DFT results

FeKSe2 (C2), neutral V_Se, 32-atom cell / DFT (r2SCAN) / mean outward NN displacement Δr around the defect: 0.368 Å / greatest distance moved by any host atom: 0.397 Å
Al4GeSiS10 (Pmn21), neutral S vacancy (site 4 of 8), 32-atom cell / DFT (PBE) / calculated largest gap near EF: 1.915 eV / calculated HOMO-LUMO energy gap ΔEHL: 1.915 eV